Calculated properties

[PBEsol on HSE06 bands] rhombohedral aluminum fluoride, conduction electrons: density of states mass of all valleys at 300 K = 0.54 m_e, effective density of states at 300 K = 1.0 ×10¹⁹ per cm³, modelled Seebeck coefficient at 1e18 per cm3 at 300 K = -360 μV/K, modelled highest power factor at 300 K = 2.7 μW/(cm K²), electronic permittivity = 1.90, static permittivity = 4.7
[PBEsol on HSE06 bands + spin-orbit coupling] 6H-silicon carbide (#186), p-type carriers: density of states mass of all valleys at 300 K = 2.0 m_e, effective density of states at 300 K = 7.2 ×10¹⁹ per cm³, modelled Seebeck coefficient at 1e18 per cm3 at 300 K = 550 μV/K, modelled highest power factor at 300 K = 48 μW/(cm K²), electronic permittivity = 6.40, static permittivity = 9.8
[PBEsol on HSE06 bands] rock-salt magnesium sulfide (#225), conduction electrons: density of states mass of all valleys at 300 K = 0.73 m_e, effective density of states at 300 K = 1.6 ×10¹⁹ per cm³, modelled Seebeck coefficient at 1e18 per cm3 at 300 K = -400 μV/K, modelled highest power factor at 300 K = 11 μW/(cm K²), electronic permittivity = 4.90, static permittivity = 15.0
[PBEsol on HSE06 bands + spin-orbit coupling] wurtzite zinc telluride (#186), p-type carriers: density of states mass of all valleys at 300 K = 0.43 m_e, effective density of states at 300 K = 0.72 ×10¹⁹ per cm³, modelled Seebeck coefficient at 1e18 per cm3 at 300 K = 370 μV/K, modelled highest power factor at 300 K = 9.3 μW/(cm K²), electronic permittivity = 7.50, static permittivity = 9.8
[PBEsol on HSE06 bands + spin-orbit coupling] Al4Sb3As (P-43m), holes: density of states mass of all valleys at 300 K = 0.64 m_e, effective density of states at 300 K = 1.3 ×10¹⁹ per cm³, modelled Seebeck coefficient at 1e18 per cm3 at 300 K = 380 μV/K, modelled highest power factor at 300 K = 22 μW/(cm K²), electronic permittivity = 10.0, static permittivity = 11.5
[PBEsol on HSE06 bands] CaF2 (calcium fluoride) (#225), p-type carriers (remark: The power factor isn't converged with the carriers' mesh of wavevectors; At their thermal speed the carriers would travel less than 0.5 nm between collisions, so transport in bands, which the calculation assumes, doesn't hold): density of states mass of all valleys at 300 K = 7.3 m_e, effective density of states at 300 K = 49 ×10¹⁹ per cm³, modelled Seebeck coefficient at 1e18 per cm3 at 300 K = 690 μV/K, modelled highest power factor at 300 K = 6.0 μW/(cm K²), electronic permittivity = 2.10, static permittivity = 8.3
[PBEsol on HSE06 bands + spin-orbit coupling] zinc-blende aluminum phosphide (#216), p-type carriers (remark: The power factor isn't converged with the carriers' mesh of wavevectors): density of states mass of all valleys at 300 K = 1.6 m_e, effective density of states at 300 K = 4.9 ×10¹⁹ per cm³, modelled Seebeck coefficient at 1e18 per cm3 at 300 K = 520 μV/K, modelled highest power factor at 300 K = 30 μW/(cm K²), electronic permittivity = 7.30, static permittivity = 9.5
[PBEsol on HSE06 bands + spin-orbit coupling] ordered GaAs0.875P0.125 (#216), p-type carriers: density of states mass of all valleys at 300 K = 0.62 m_e, effective density of states at 300 K = 1.2 ×10¹⁹ per cm³, modelled Seebeck coefficient at 1e18 per cm3 at 300 K = 380 μV/K, modelled highest power factor at 300 K = 23 μW/(cm K²), electronic permittivity = 11.0, static permittivity = 13.0
[PBEsol on HSE06 bands] 1T-zirconium diselenide, conduction electrons (remark: The power factor isn't converged with the carriers' mesh of wavevectors): density of states mass of all valleys at 300 K = 1.6 m_e, effective density of states at 300 K = 5.1 ×10¹⁹ per cm³, modelled Seebeck coefficient at 1e18 per cm3 at 300 K = -510 μV/K, modelled highest power factor at 300 K = 12 μW/(cm K²), electronic permittivity = 11.8, static permittivity = 64.4
[PBEsol on HSE06 bands] ilmenite-type calcium stannate, conduction electrons: density of states mass of all valleys at 300 K = 0.38 m_e, effective density of states at 300 K = 0.60 ×10¹⁹ per cm³, modelled Seebeck coefficient at 1e18 per cm3 at 300 K = -320 μV/K, modelled highest power factor at 300 K = 3.8 μW/(cm K²), electronic permittivity = 3.50, static permittivity = 10.9
[PBEsol on HSE06 bands] cubic aluminum arsenide, conduction electrons (remark: The power factor isn't converged with the carriers' mesh of wavevectors): density of states mass of all valleys at 300 K = 0.74 m_e, effective density of states at 300 K = 1.6 ×10¹⁹ per cm³, modelled Seebeck coefficient at 1e18 per cm3 at 300 K = -400 μV/K, modelled highest power factor at 300 K = 34 μW/(cm K²), electronic permittivity = 8.40, static permittivity = 10.4
[PBEsol on HSE06 bands] MgO (magnesium oxide) (#225), conduction electrons: density of states mass of all valleys at 300 K = 0.36 m_e, effective density of states at 300 K = 0.54 ×10¹⁹ per cm³, modelled Seebeck coefficient at 1e18 per cm3 at 300 K = -320 μV/K, modelled highest power factor at 300 K = 8.5 μW/(cm K²), electronic permittivity = 2.90, static permittivity = 10.0
[PBEsol on HSE06 bands + spin-orbit coupling] ferroelectric LiTaO3 (R3c), holes: density of states mass of all valleys at 300 K = 4.5 m_e, effective density of states at 300 K = 24 ×10¹⁹ per cm³, modelled Seebeck coefficient at 1e18 per cm3 at 300 K = 640 μV/K, modelled highest power factor at 300 K = 6.1 μW/(cm K²), electronic permittivity = 4.30, static permittivity = 37.4
[PBEsol on HSE06 bands] α-quartz germanium dioxide (#152), conduction electrons: density of states mass of all valleys at 300 K = 0.42 m_e, effective density of states at 300 K = 0.68 ×10¹⁹ per cm³, modelled Seebeck coefficient at 1e18 per cm3 at 300 K = -340 μV/K, modelled highest power factor at 300 K = 3.0 μW/(cm K²), electronic permittivity = 2.80, static permittivity = 6.0
[PBEsol on HSE06 bands + spin-orbit coupling] zinc-blende cadmium sulfide, p-type carriers (remark: The power factor isn't converged with the carriers' mesh of wavevectors): density of states mass of all valleys at 300 K = 1.6 m_e, effective density of states at 300 K = 5.2 ×10¹⁹ per cm³, modelled Seebeck coefficient at 1e18 per cm3 at 300 K = 530 μV/K, modelled highest power factor at 300 K = 11 μW/(cm K²), electronic permittivity = 5.30, static permittivity = 9.2
[PBEsol on HSE06 bands] thortveitite-type scandium disilicate, conduction electrons: density of states mass of all valleys at 300 K = 1.9 m_e, effective density of states at 300 K = 6.6 ×10¹⁹ per cm³, modelled Seebeck coefficient at 1e18 per cm3 at 300 K = -520 μV/K, modelled highest power factor at 300 K = 4.0 μW/(cm K²), electronic permittivity = 3.10, static permittivity = 10.2